Hg1 O6 Pu1 Ru1 (space group C2/c) by r²SCAN+U => magnetic moment 0.00 μB/atom
Ba1 Mg1 S3 Sr1 (space group Pnma) by r²SCAN+rVV10 => ΔE_f -2.17 eV per atom